beta-silicon nitride [P6_3/m], B(Si)-C(Si) complex, charge +1, spin 1, about Cs symmetry, nucleus: N with 3 Si at 1.73 to 1.75 Å, 2.79 Å from the atom with the most spin, mean of 2 alike by HSE => principal ¹⁴N hyperfine value (smallest in size) 0.70 MHz, principal ¹⁴N hyperfine value (middle in size) 0.73 MHz, principal ¹⁴N hyperfine value (largest in size) 5.76 MHz, core-polarization part of the isotropic ¹⁴N hyperfine coupling -1.50 MHz